Computed values

Formula  Symmetry  Case  Method  Remark  Substitution energy [eV]
TiMo3STe7  No. 6  substitutional chlorine on the tellurium site (site 1 of 7), 1 out of 14  DFT (LDA)  -  -0.67
Ag3NO3Se  No. 161  substitutional platinum on the silver site, 1 out of 12  SevenNet-l3i5 (machine-learned potential)  -  0.95
HfTiAg2  P4mm  Nb substituting for Hf, 1 in 8  SOGGA  -  0.74
Hf2Zr5TaN8  No. 1  substitutional carbon on the nitrogen site (site 8 of 8), 1 out of 16  DFT-PBEsol  -  2.13
Ge8SSe3Te4  No. 6  substitutional phosphorus on the tellurium site (site 4 of 4), 1 out of 8  rVV10  -  0.84
SrZrCu10  No. 47  substitutional silver on the copper site (site 2 of 5), 1 out of 20  optB88-vdW  doubtful: it includes the strain energy of another functional's geometry  -0.05
K2H2AlOF5  No. 63  substitutional cobalt on the aluminum site, 1 out of 4  DFT-PBEsol  -  7.47
LaAg4Zn  No. 216  substitutional strontium on the lanthanum site, 1 out of 4  DFT-HSE06  -  0.41
Ti3AuH3  Pm-3n  Mo substituting for Ti, 1 in 12  DFT-PBEsol  -  1.22
W2TiMoTe8  No. 25  substitutional bismuth on the titanium site, 1 out of 4  rVV10  -  3.01
VWGeSi3  Amm2  Fe substituting for W, 1 in 6  r2SCAN+rVV10  -  1.05
LiAgCl2  I-42d  Se substituting for Cl, 1 in 16  DFT-PBEsol  -  2.03